crystal	system	functional	remark	result
the reaction MoF6* → MoF5* + F* on Mo(321) precovered with 10.8 F per nm²	1.11 nm² cell	r2SCAN+rVV10//rev-vdW-DF2	the same calculation in rev-vdW-DF2 missed its lab check on clean surfaces' barriers; it may split as it lands	transition-state energy relative to the adsorbed reactant 0.19 eV
the reaction CHCC* → CHC* + C* on Al-terminated NiAl(100)	-	rev-vdW-DF2	this method missed its lab check; a much lower path may exist	transition-state energy relative to the adsorbed reactant 2.08 eV
decomposition of adsorbed CHCHCHCHCCHCH to adsorbed CHCHCCHCH and adsorbed C2H2 on the Rh(100) surface	-	rev-vdW-DF2	this method missed its lab check	transition-state energy relative to the adsorbed reactant 0.88 eV
the reaction Al(N(CH3)2)(Me-amd)* → Al(N(CH3)2)* + Me-amd* on Al/Cu-terminated η2-CuAl(001) (axes b < c < a)	Me-amd: N,N'-dimethylacetamidinate	optB88-vdW//rev-vdW-DF2	the same calculation in rev-vdW-DF2 missed its lab check; the saddle has no imaginary mode on a rigid slab; DFT didn't follow the whole path	transition-state energy relative to the adsorbed reactant 1.22 eV
CH3CH2I* → CH3CHI* + H* on Ru(0001) with 1.3 2,3-dimethylbutadiene molecules per nm² preadsorbed	1.59 nm² cell, dmbd: 2,3-dimethylbutadiene	optB88-vdW//rev-vdW-DF2	the same calculation in rev-vdW-DF2 missed its lab check on clean surfaces' barriers; only an estimate, as no saddle converged; further bonds break past the saddle; the top lies below the separated reactants or products	transition-state energy relative to the adsorbed reactant 0.77 eV; activation barrier for the back reaction starting from separately adsorbed products -0.91 eV
the reaction Co(iPr-dad)2* → Co(CH3CH(CH3)NCHCNCH(CH3)CH3)(iPr-dad)* + H* on Co/Si-terminated CoSi(100) precovered with 14.1 Si per nm²	1.56 nm² cell, iPr-dad: 1,4-diisopropyl-1,4-diazabutadiene	r2SCAN+rVV10//rev-vdW-DF2	the same calculation in rev-vdW-DF2 missed its lab check on clean surfaces' barriers; the surface itself rearranges; the energy of spin polarization is rev-vdW-DF2's; the slab's lower magnetic state isn't used	transition-state energy relative to the adsorbed reactant 1.13 eV
elementary step SiCl4* → SiCl3* + Cl* on δ-phase Ni2Si(100) in the b < a < c axis setting (Ni termination) with O pre-adsorbed at 7.6 per nm²	slab area 1.05 × 10⁻¹⁴ cm² per cell	rev-vdW-DF2	this method missed its lab check on clean surfaces' barriers; the surface itself rearranges; the layer rearranges into a lower form than its reference; the layer has a lower arrangement that the search missed; counts from the reactant's rearranged layer; may include a further rebuilding of the surface	transition-state energy relative to the adsorbed reactant 0.67 eV
the reaction SiH2I2* → SiHI2* + H* on Si-terminated PtSi(011) (axes b < a < c) precovered with 6.3 I per nm²	1.58 nm² cell	RPBE//rev-vdW-DF2	the surface itself rearranges; the reactant is unbound in this method, so this means little	transition-state energy relative to the adsorbed reactant 3.21 eV
breakdown of SiH3SiHSiH2 already adsorbed on Co/Si-terminated CoSi2(110) into SiH2SiH* and SiH3*	-	optB88-vdW//rev-vdW-DF2	the same calculation in rev-vdW-DF2 missed its lab check; the saddle is mainly another motion than the bond's breaking	transition-state energy relative to the adsorbed reactant 0.07 eV
reaction Mo(CH3NCH2)(N(CH3)2)3* → Mo(N(CH3)2)3* + CH3NCH2* on Mo/Si-terminated tetragonal MoSi2(110)	-	r2SCAN+rVV10//rev-vdW-DF2	the same calculation in rev-vdW-DF2 missed its lab check	transition-state energy relative to the adsorbed reactant 1.03 eV
reaction TiCp2* → Ti(Cp)* + (Cp)* on Si/Ti-terminated Ti5Si3(0001)	-	optB88-vdW//rev-vdW-DF2	the same calculation in rev-vdW-DF2 missed its lab check; the program warned about an electronic state	transition-state energy relative to the adsorbed reactant 0.61 eV
CNH2(a) → NH2(a) + C(a), Ni2Al3(10-11), Al termination	-	RPBE//rev-vdW-DF2	-	transition-state energy relative to the adsorbed reactant 0.63 eV
the reaction AlH(Cp)* → AlH* + (Cp)* on Al/Cu-terminated θ-CuAl2(101)	-	rev-vdW-DF2	this method missed its lab check; DFT didn't follow the whole path	transition-state energy relative to the adsorbed reactant 0.65 eV
HCOOH* → COOH* + H* on Ir(111) at a MeCp precoverage of 1.9 nm⁻²	slab area 1.61 × 10⁻¹⁴ cm² per cell	optB88-vdW//rev-vdW-DF2	the same calculation in rev-vdW-DF2 missed its lab check on clean surfaces' barriers	transition-state energy relative to the adsorbed reactant 0.42 eV; activation barrier for the back reaction starting from separately adsorbed products 1.17 eV
splitting of Ta(HN(CH3)2)(NH) into Ta(NH) and HN(CH3)2 (all species adsorbed) on nitrogen-terminated epsilon-TaN(10-11)	-	RPBE//rev-vdW-DF2	-	transition-state energy relative to the adsorbed reactant 0.84 eV
the reaction AlH(N(CH3)2)* → AlH* + N(CH3)2* on Al/Ru-terminated RuAl(110)	-	r2SCAN+rVV10//rev-vdW-DF2	the same calculation in rev-vdW-DF2 missed its lab check; the slab's lower magnetic state isn't used	transition-state energy relative to the adsorbed reactant 1.04 eV